Computed values

compound  case  theory  remark  interatomic distance between bonded W and H atoms [Å]  shortest W-W bond distance [Å]  largest bonded W–W distance [Å]  substrate–adsorbate bond distance d(W–Ge) [Å]
uncovered (110) face of tungsten  surface W atom (bonded to H and 10 W, and to Ge of the adsorbate; level with the adsorbate-free surface's top heavy atom; one of 3 alike) beside reacted GeH4 (split into GeH (on W) and 3 × H (on W)), coverage 0.88 per nm²  r²SCAN+rVV10  other products may be lower  1.99  2.70  3.32  2.51